BEEF-vdW predicts that a $\mathrm{Ti_{Ta}}$ center in cubic K$_4$Ta$_3$BiO$_{12}$ [Im$\bar{3}$m] (on 1 of 6 sublattice sites) (remark: doubtful) has a net μ$_{spin}$ per cell of 0.000 Bohr magnetons and a maximum site-projected spin moment of 0.001 Bohr magnetons.
DFT-PBEsol predicts that a $\mathrm{Tl_{Sn}}$ center in orthorhombic Na$_2$SnBr$_4$ [Cmmm] (on 1 of 4 sublattice sites) (remark: doubtful: the moment doesn't fit the electron count, so bands are partly filled on this k-mesh) has a net μ$_{spin}$ per cell of 0.778 Bohr magnetons and a maximum site-projected spin moment of 0.194 Bohr magnetons.